Computed values

Calculations on a (110) superlattice composed of the perovskites SrTiO3 and SrHfO3 (2:2 layering, zero stress, Pc, pc axes labelled a ≤ b) with PBEsol on r2SCAN+rVV10 geometries (remark: not checked against measurements) yield a mean Z*aa(Hf) of 6.26 e, a bb component of the Born effective charge tensor averaged over Hf sites of 6.26 e, an average Born effective charge of Hf along the c axis of 5.77 e, a mean Z*aa(O) of -2.93 e, a bb component of the Born effective charge tensor averaged over O sites of -2.93 e and an average Born effective charge of O along the c axis of -2.74 e.